Computed values

At the DFT (r2SCAN) level, a-SiO2 sandwiched between two Pt(111) electrodes (heterointerface 2) (remark: one small model of the interface) shows an areal number density of Pt-O interface bonds (electrode to oxide) of 3.0 per nm², an arithmetic mean of the Pt-O bond lengths linking the electrode to the oxide of 2.13 Å, an areal number density of Pt-Si interface bonds (electrode to oxide) of 2.0 per nm² and an arithmetic mean of the Pt-Si bond lengths linking the electrode to the oxide of 2.32 Å.